First-principles data

crystal; space group; case; theory; remark; result; experiment
lead tin arsenide (Pb6SnAs7); R-3; -; DFT (r2SCAN); -; magnetization M 0.00 μB per atom; -
CaAs2O6; P63/mcm; -; DD-r2SCANH with spin-orbit coupling; -; DD-r²SCANH direct–fundamental gap difference Eg,dir − Eg 0.21 eV; -
copper zinc manganese telluride (CuZn10Mn13Te24); C222; -; r2SCAN+rVV10, quasi-harmonic to first order; -; "average linear thermal expansion coefficient at 300 K (dispersion-corrected r2SCAN) 5.5 ppm/°C; r²SCAN mean coefficient of linear thermal expansion (CLTE) between 300 and 1000 K 5.9 ppm/°C; mode-averaged Grüneisen parameter at 300 K calculated with the r²SCAN functional 0.56; αV BT (300 K, r²SCAN) 0.76 MPa/K"; -
lutetium hafnium nitride (Lu3HfN4); Pm-3m; spin-orbit: if heavy; the bands' velocities (r2SCAN, with PBEsol's spin-orbit correction); -; plasma energy ħω_p calculated with r2SCAN, including any SOC shift 4.96 eV; -
Li2BeGeS4; C2221; -; DFT (r2SCAN); -; formation energy per atom -1.05 eV atom⁻¹; -
beryllium chromite; Pnma; -; r2SCAN+U; -; energy released on reaction with ice 0.10 eV per molecule; -
SiB2O5; P3121; -; DFT (r2SCAN); -; "ρ 2.53 g/cm3; energy relative to competing phases 16 meV per atom; cohesive energy (E_coh) 6.61 eV atom⁻¹"; -
YIrSe2S; Pnma; -; HSE06+D3; -; magnetization M 0.00 μB per atom; -
gallium nitride; F-43m; temperature: 300; Boltzmann equation in PET-MAD, on a structure that the potential relaxed and DFT didn't; -; "average lattice thermal conductivity at 300 K from the Boltzmann transport equation with a machine-learned potential 219.95 W/mK; κph at 300 K along the most thermally conductive direction, from the BTE using a machine learning potential (MLP) 219.95 W/mK; lowest directional lattice thermal conductivity at 300 K from the Boltzmann transport equation with a machine-learning interatomic potential 219.95 W/mK; ratio of maximum to minimum directional lattice thermal conductivity at 300 K from the Boltzmann transport equation with a machine learning interatomic potential 1.00; MLIP-BTE average κ_lat at 300 K with no isotope scattering 319.37 W/mK; avg. phonon linewidth/frequency (300 K, BTE, ML potential) 0.10 %"; GaN (P63mc): thermal conductivity 2 W/(cm K) (300 K)
hexagonal yttrium oxysulphide; P-3m1; -; DFT (r2SCAN); -; bulk modulus B0 127 GPa; -
molybdenum trifluoride; P6322; temperature: 300; hybrid DFT (HSE06); without scattering by spins; "κph at 300 K along the most thermally conductive direction, from the BTE at the HSE06 level 15.35 W/mK; κL,avg (300 K, isotopically pure, BTE, HSE06) 10.45 W/mK; κph(300 K) along a from HSE06 Boltzmann transport calculations 7.74 W/mK; b-axis lattice thermal conductivity at 300 K (HSE06, phonon BTE) 7.74 W/mK; phonon thermal conductivity along c at 300 K from Boltzmann transport calculations with the HSE06 hybrid functional 15.35 W/mK"; -
Ti4ON4 (1 1 0) surface; I4/m; -; DFT (PBEsol); -; vacuum work function 3.76 eV; -
titanium dioxide; C2/m; temperature: 300; DFT (r2SCAN); -; κL along c at 300 K (r2SCAN-BTE) 3.93 W/mK; TiO2 (rutile, P42/mnm): thermal conductivity 12.9 W/(m K) (along c, 298 K)
Y-Zr-Ir compound Y2ZrIr; Pnma; wavelength: 633, thickness: 10; DFT (r2SCAN); -; "minimum plasma energy over polarizations 2.02 eV; principal plasma energy ratio ħω_p,mid/ħω_p,max 0.82; reflectance (633 nm) 53 %; plasmonic figure of merit −ε′/ε″ at 633 nm 0.07; perceptual lightness L* 76; a* 1"; -
Ba7Hf(BO3)6; R-3; -; DFT (r2SCAN); -; bulk modulus B0 60 GPa; -
Zn4In15GaO4N16; P1; (110) surface; r2SCAN+rVV10; -; surface energy per unit area 1.49 J/m^2; -
barium zirconium tungsten oxide (Ba2ZrWO6); Fm-3m; -; DFT (r2SCAN); -; formation energy per atom -3.08 eV atom⁻¹; -
ordered K0.25Na2.75AlF6; R3; -; DFT (r2SCAN); -; average volume per atom 12.0 Å³/atom; -
CaMnNI; Pmmn; -; DFT (r2SCAN); -; average volume per atom 21.7 Å³/atom; -
ordered W0.5Mo0.5Ru; Pmm2; -; SCAN; -; "ρ 13.83 g/cm3; electronic density of states at the Fermi level N(EF) 1.00 per eV per atom"; -
barium lanthanum zinc oxide (BaLa2ZnO5); I4/mcm; temperature: 300; Boltzmann equation in r2SCAN; -; "average κL at 300 K (BTE, r2SCAN) 2.57 W/mK; worst-direction phonon thermal conductivity kph at 300 K (Boltzmann transport, r2SCAN) 2.44 W/mK; highest-to-lowest directional ratio of lattice thermal conductivity κl at 300 K obtained by solving the BTE with r2SCAN force constants 1.16; mode-averaged phonon linewidth normalized by frequency at 300 K with the r2SCAN meta-GGA 3.5 %; coherence fraction κC/(κP + κC) at 300 K from r2SCAN BTE calculations 18.17 %"; -
rutile iridium oxide (1 0 1) surface; -; -; DFT (r2SCAN); -; surface energy per unit area 2.00 J/m^2; -
Sc2SbTe; P4/mmm; (001) surface; r2SCAN+rVV10; -; surface energy per unit area 0.64 J/m^2; -
lead nickel fluoride (PbNi2F6); P-31m; -; r2SCAN+U; the magnetic order is undecided; "largest site-resolved magnetic moment 1.75 μ_B; Js 0.00 T; ferromagnetic stabilization energy relative to the lowest competing magnetic order 0.0 meV per magnetic atom"; -
Ba4Ga6O12Te; I-43m; temperature: 300; Boltzmann equation in the hybrid HSE06; -; "mean phonon thermal conductivity at 300 K from Boltzmann transport with the HSE06 hybrid functional 1.52 W/mK; κL along the lowest-κ direction at 300 K (HSE06, BTE) 1.52 W/mK; anisotropy factor κ_lat(max)/κ_lat(min) at T = 300 K from the BTE with the HSE06 hybrid functional 1.00; mean relative phonon linewidth at 300 K (HSE06) 3.9 %; ratio of coherences' conductivity κC to total lattice thermal conductivity at 300 K (Boltzmann equation, HSE06) 21.86 %"; -
Hf-Re-Cu compound Hf2ReCu; Fm-3m; -; DFT (r2SCAN); -; "ρ 14.68 g/cm3; energy relative to competing phases 10 meV per atom; cohesive energy (E_coh) 6.34 eV atom⁻¹; electronic density of states at the Fermi level N(EF) 0.59 per eV per atom"; -
rubidium zinc antimonide (Rb4Zn9Sb14); P23; (1 0 0) face; DFT (r2SCAN); -; surface energy per unit area 0.30 J/m^2; -
NaTi2BrCl8; P21/m; -; r2SCAN+U+rVV10; -; computed minimum direct band gap 2.26 eV; -
SnO2; Pbca; -; HSE06+D3; -; formation energy per atom -1.67 eV atom⁻¹; SnO2 (tetragonal, P42/mnm): formation enthalpy -580.7 kJ/mol, or -2.006 eV/atom (298 K)
BaPdS2; Cmcm; -; derived from AMSET without the carriers' screening of phonons (r2SCAN's bands fitted to HSE06's, with spin-orbit coupling), and from the phonons' Boltzmann equation (r2SCAN+rVV10); -; ZT_max (n-type, T = 600 K, κph scaled from 300 K) 0.23; -
Nb6InSb; Pm-3; (211) surface; DFT (r2SCAN); -; vacuum work function 3.94 eV; -
Ag4CuI5; P-1; -; r2SCAN+rVV10; -; computed E_gap 1.67 eV; -